Simulation summary

At the PBEsol level, dichromium phosphide (Cr2P) (Pnma, orthorhombic) shows a mass per unit volume of 6.53 g/cm^3, an energy relative to competing phases of 44 meV/atom and a DOS(E_F) of 0.88 per eV per atom.
According to r2SCAN+rVV10, Al1 Bi1 Ge1 (Pm, monoclinic) has a mass per unit volume of 6.96 g/cm^3, an energy relative to competing phases of 73 meV/atom, a cohesion energy of 3.38 eV atom⁻¹ and a DOS(E_F) of 0.27 per eV per atom.
According to r²SCAN, Si3B2N6 (R-3c) has a mass per unit volume of 3.07 g/cm^3, an energy relative to competing phases of 629 meV/atom and a cohesion energy of 5.70 eV atom⁻¹.
According to r²SCAN, Fe5 Hf3 Nb2 Sb5 (Imm2, orthorhombic) has a mass per unit volume of 9.68 g/cm^3, a cohesion energy of 4.83 eV atom⁻¹ and a DOS(E_F) of 0.61 per eV per atom.
At the r²SCAN level, Pd1 Si6 (P21/m, monoclinic) shows a mass per unit volume of 3.51 g/cm^3, an energy relative to competing phases of 100 meV/atom, a cohesion energy of 4.63 eV atom⁻¹ and a DOS(E_F) of 0.11 per eV per atom.
According to r²SCAN, Ba3Nb2O7 (I4/mmm) has a mass per unit volume of 6.50 g/cm^3, a cohesion energy of 6.31 eV atom⁻¹ and a DOS(E_F) of 0.23 per eV per atom.
At the r²SCAN level, Nb1 O5 V1 (P4/n, tetragonal) shows a mass per unit volume of 4.03 g/cm^3, an energy relative to competing phases of 7 meV/atom and a cohesion energy of 6.33 eV atom⁻¹.
At the r²SCAN level, Al1 Co5 Si2 (P4/mmm, tetragonal) shows a mass per unit volume of 7.27 g/cm^3, an energy relative to competing phases of 7 meV/atom, a cohesion energy of 4.94 eV atom⁻¹ and a DOS(E_F) of 0.27 per eV per atom.
According to r²SCAN, MnAl12 (Im-3) has a mass per unit volume of 3.03 g/cm^3, an energy relative to competing phases of 3 meV/atom, a cohesion energy of 3.63 eV atom⁻¹ and a DOS(E_F) of 0.29 per eV per atom.
According to r²SCAN, Au2 Ta1 (I4/mmm, tetragonal) has a mass per unit volume of 18.09 g/cm^3, an energy relative to competing phases of 22 meV/atom, a cohesion energy of 5.01 eV atom⁻¹ and a DOS(E_F) of 0.38 per eV per atom.
According to r2SCAN+rVV10, As1 Ba3 Sb1 (Pnma, orthorhombic) has a mass per unit volume of 4.62 g/cm^3, an energy relative to competing phases of 31 meV/atom and a cohesion energy of 3.80 eV atom⁻¹.
At the r2SCAN+rVV10 level, As2 Ti5 (Cmmm, orthorhombic) shows a mass per unit volume of 5.75 g/cm^3, an energy relative to competing phases of 39 meV/atom, a cohesion energy of 5.19 eV atom⁻¹ and a DOS(E_F) of 0.62 per eV per atom.
According to r²SCAN, La3Mn2C3 (I4/mmm) has a mass per unit volume of 5.95 g/cm^3, an energy relative to competing phases of 161 meV/atom, a cohesion energy of 5.23 eV atom⁻¹ and a DOS(E_F) of 0.53 per eV per atom.
According to r2SCAN+rVV10, Al2 Co3 (I4/mmm, tetragonal) has a mass per unit volume of 6.73 g/cm^3, an energy relative to competing phases of 59 meV/atom, a cohesion energy of 4.86 eV atom⁻¹ and a DOS(E_F) of 0.48 per eV per atom.
According to r²SCAN, Zn4Ge5As6Te (F-43m) has a mass per unit volume of 5.35 g/cm^3, a cohesion energy of 3.00 eV atom⁻¹ and a DOS(E_F) of 0.013 per eV per atom.
According to r²SCAN, Ag2 Ba1 Mn1 O6 (P1, triclinic) has a mass per unit volume of 5.64 g/cm^3, an energy relative to competing phases of 37 meV/atom, a cohesion energy of 4.16 eV atom⁻¹ and a DOS(E_F) of 0.22 per eV per atom.